Calculated properties

Crystal	Space group	Case	Method	Remark	Result
α-quartz SiO2	P3221	P on Si's site next to Zr on Si's site	HSE	-	binding energy for E_F at the VBM (energy cost of separating the pair) 0.41 eV; binding energy for E_F at midgap (energy cost of separating the pair) 0.41 eV; binding energy for neutral pair from neutral constituents (energy cost of separating the pair) 0.52 eV
ordered Hf0.5Zr0.5O2	Pc, No. 7	Al incorporated on the Zr sublattice adjacent to Si incorporated on the Hf sublattice, chemically ordered alloy	PBE0	some electrons of Al_Zr–Si_Hf(-2) may be the host's own	binding energy for (Al_Zr-Si_Hf)[2-] formed from Al_Zr[1-] + Si_Hf[1-] (energy cost of separating the pair) 0.24 eV
α-Al2O3	R-3c	C on Al's site next to interstitial O	r²SCAN	some electrons of C_Al–O_i(-5) may be the host's own; C_Al–O_i(-5) may not be converged; the host may rearrange around C_Al(-3)	binding energy for (C_Al-O_i)[5-] formed from C_Al[3-] + O_i[2-] (energy cost of separating the pair) -0.43 eV
wurtzite zinc monoxide	-	vacancy on the O sublattice adjacent to a H interstitial defect	HSE	the atom fills the vacancy	binding energy for E_F at midgap (energy cost of separating the pair) 0.13 eV; binding energy for E_F at the CBM (energy cost of separating the pair) 0.85 eV; binding energy for neutral pair from neutral constituents (energy cost of separating the pair) 0.85 eV
monoclinic hafnium(IV) oxide	P2_1/c, No. 14	Ca incorporated on the Hf sublattice adjacent to Ti incorporated on the Hf sublattice	HSE	the host may rearrange around Ca_Hf–Ti_Hf(0); the host may rearrange around Ca_Hf(0)	binding energy for (Ca_Hf-Ti_Hf)[0] formed from Ca_Hf[0] + Ti_Hf[0] (energy cost of separating the pair) 0.45 eV
4H-carborundum	P6_3mc, No. 186	B incorporated on the Si sublattice adjacent to an O interstitial defect	HSE	B_Si–O_i can rearrange into a lower defect	binding energy for E_F at midgap (energy cost of separating the pair) 1.15 eV; binding energy for E_F at the CBM (energy cost of separating the pair) -0.14 eV; binding energy for neutral pair from neutral constituents (energy cost of separating the pair) 1.87 eV
zinc-blende Si0.5Ge0.5	-	As incorporated on the Si sublattice adjacent to a vacancy on the Si sublattice, chemically ordered alloy	r²SCAN	As_Si–v_Si(0) can rearrange into a lower defect	binding energy for (As_Si-V_Si)[0] formed from As_Si[1+] + V_Si[1-] (energy cost of separating the pair) 0.40 eV
m-zirconium(IV) oxide	-	F incorporated on the O sublattice adjacent to Sr incorporated on the Zr sublattice	HSE	-	binding energy for E_F at midgap (energy cost of separating the pair) 0.86 eV; binding energy for E_F at the CBM (energy cost of separating the pair) 0.73 eV
wurtzite GaN	P63mc	Ca on Ga's site next to P on N's site	HSE	Ca_Ga–P_N can rearrange into a lower defect	binding energy for (Ca_Ga-P_N)[1+] formed from Ca_Ga[0] + P_N[1+] (energy cost of separating the pair) 0.99 eV; binding energy for (Ca_Ga-P_N)[0] formed from Ca_Ga[0] + P_N[0] (energy cost of separating the pair) 0.12 eV; binding energy for (Ca_Ga-P_N)[1-] formed from Ca_Ga[1-] + P_N[0] (energy cost of separating the pair) -0.50 eV
anatase titanium(IV) oxide	-	N incorporated on the O sublattice adjacent to Y incorporated on the Ti sublattice	r²SCAN	N_O–Y_Ti(+4) has rearranged away from the named sites; N_O–Y_Ti(+4) may not be converged; the host may rearrange around N_O–Y_Ti(+4)	binding energy for (N_O-Y_Ti)[4+] formed from N_O[5+] + Y_Ti[1-] (energy cost of separating the pair) 0.42 eV
wurtzite beryllium monoxide	-	vacancy on the Be sublattice adjacent to a vacancy on the Be sublattice	HSE	v_Be–v_Be can rearrange into a lower defect	binding energy for (V_Be-V_Be)[0] formed from V_Be[0] + V_Be[0] (energy cost of separating the pair) 0.77 eV; binding energy for (V_Be-V_Be)[1-] formed from V_Be[1-] + V_Be[0] (energy cost of separating the pair) 0.72 eV; binding energy for (V_Be-V_Be)[2-] formed from V_Be[1-] + V_Be[1-] (energy cost of separating the pair) 0.08 eV
2H-tungsten(IV) selenide	P6_3/mmc, No. 194	Nb incorporated on the W sublattice adjacent to a vacancy on the Se sublattice	HSE	-	binding energy for E_F at the VBM (energy cost of separating the pair) 0.09 eV; binding energy for E_F at midgap (energy cost of separating the pair) 0.09 eV; binding energy for E_F at the CBM (energy cost of separating the pair) -0.21 eV; binding energy for neutral pair from neutral constituents (energy cost of separating the pair) 0.09 eV
monoclinic gallium sesquioxide	-	Fe incorporated on the Ga sublattice adjacent to Sn incorporated on the Ga sublattice	HSE	-	binding energy for Fermi level at the host's own trapped hole's level (energy cost of separating the pair) -0.38 eV; binding energy for E_F at midgap (energy cost of separating the pair) 0.03 eV; binding energy for E_F at the CBM (energy cost of separating the pair) 0.46 eV; binding energy for neutral pair from neutral constituents (energy cost of separating the pair) 0.85 eV
beta-Si3N4	P63/m	C on Si's site next to C on Si's site	HSE	-	binding energy for (C_Si-C_Si)[1+] formed from C_Si[0] + C_Si[1+] (energy cost of separating the pair) 0.76 eV; binding energy for (C_Si-C_Si)[0] formed from C_Si[0] + C_Si[0] (energy cost of separating the pair) -0.11 eV; binding energy for (C_Si-C_Si)[2-] formed from C_Si[2-] + C_Si[0] (energy cost of separating the pair) 2.01 eV
boron nitride (BN)	F-43m, No. 216	Be incorporated on the B sublattice adjacent to a vacancy on the B sublattice	PBE0	Be_B–v_B(-3) may not be converged; Be_B–v_B can rearrange into a lower defect	binding energy for (Be_B-V_B)[3-] formed from Be_B[1-] + V_B[2-] (energy cost of separating the pair) -1.08 eV
diamond cubic elemental silicon	Fd-3m, No. 227	Se at a substitutional site adjacent to Zn at a substitutional site	HSE	-	binding energy for (Se_Si-Zn_Si)[1+] formed from Se_Si[2+] + Zn_Si[1-] (energy cost of separating the pair) 1.92 eV; binding energy for (Se_Si-Zn_Si)[0] formed from Se_Si[1+] + Zn_Si[1-] (energy cost of separating the pair) 2.42 eV